Computed values

Formula; System; Theory; Remark; Desorption energy of both gaseous products [eV]
methyl-capped low-cristobalite SiO2(101) with 2.4 trimethylsiloxyl groups and 2.4 OH per nm²; etch step (*O)Si(CH3)3 + HF(g) + NH3(g) → (*O)SiF(CH3)2 + CH4(g) + NH3(g) (HF replacing CH3, with NH3 as the proton's relay), cell area 1.63 nm²; ωB97M-V//r2SCAN+rVV10; "not checked against measurements; a better way to the gas may need less"; 0.64
hydroxylated monoclinic HfO2(-111) (2.3 terminal OH nm⁻², 2.3 bridging OH nm⁻²); etch step *Hf + *OH + HCl(g) + H2O(g) → *Hf-Cl + H2O(g) + H2O(g) (HCl turning OH into H2O, with H2O as the proton's relay), cell area 1.31 nm²; ωB97M-V//r2SCAN+rVV10; "not checked against measurements; a better way to the gas may need less"; 2.59
slab of AlN(0001) with NH3 on one quarter of the topmost Al atoms and NH2 on all the others; etch step *Al + *NH2 + HF(g) + NH3(g) → *Al-F + NH3(g) + NH3(g) (HF turning NH2 into NH3, with NH3 as the proton's relay), in-plane cell area of 1.00 nm²; rev-vdW-DF2//r2SCAN+rVV10; "not checked against measurements; includes a rearrangement after desorption; the polar slab has an unscreened field"; -2.02
hydroxylated monoclinic ZrO2(-111), with 4.5 bridging OH per nm²; etch step *Zr + *OH + HCl(g) + H2O(g) → *Zr-Cl + H2O(g) + H2O(g) (HCl turning OH into H2O, with H2O as the proton's relay), 1.33 nm² cell; HSE06-D3(BJ)//r2SCAN+rVV10; "not checked against measurements; a better way to the gas may need less"; 2.24
amorphous Al2O3 (7.2 OH/nm²); etch step *Al + *OH + HF(g) + H2O(g) → *Al-F + H2O(g) + H2O(g) (HF turning OH into H2O, with H2O as the proton's relay), cell area 1.11 nm²; rev-vdW-DF2//r2SCAN+rVV10; "not checked against measurements; a better way to the gas may need less; one patch of a glass that a learned potential made; the surface is metastable, as it has a lower form"; 0.94
H-terminated Si(111) with one H per top-layer Si atom; "etch step (*Si)SiF3 + HF(g) + H2O(g) → *SiH + H2O(g) + SiF4(g) (HF breaking the last Si-Si back bond, with H2O as the proton's relay; once the site has reacted with 2 HF), cell area 1.15 nm²"; HSE06-D3(BJ)//r2SCAN+rVV10 with a CCSD(T) cluster correction; "not checked against measurements; a better way to the gas may need less; the product probably lies well above its usual form"; 0.46